Simulation summary

the fourth transition state in the aqueous cleavage of the Ge-Ge bond of Ge(GeH3)F2-GeH3 (a cluster model of germanium) by F⁻, 3 further explicit waters, etchant at 1 mol/L, associative path; at this point: H transfer / ωB97M-V/SMD//B3LYP-D4 / net atomic charge of the germanium centre from intrinsic atomic orbitals 1.46 e / IAO charge on the leaving Ge -0.14 e
amorphous GaZnO_x (Ga/Zn = 1/2), Zn atom (neighbours O at 1.86, 1.96 and 2.13 Å; nearest metal Zn at 2.51 Å; 2.03 Å from the defect) with the most spin in its sphere at an O vacancy (charge +1; the missing O was bonded to 1 Ga and 3 Zn; nearest metals Zn at 2.0 Å, Zn at 2.1 Å, Zn at 2.3 Å, Zn at 3.0 Å and Ga at 3.0 Å) / HSE06 on r2SCAN geometries (remark: a learned potential made the glass; this form is never the stable one in HSE06) / s-like net spin within the atom's PAW radius 0.067 electrons / p-electron spin moment of the atom within its PAW sphere 0.064 electrons / atomic d spin population ρ_d within the PAW radius 0.003 electrons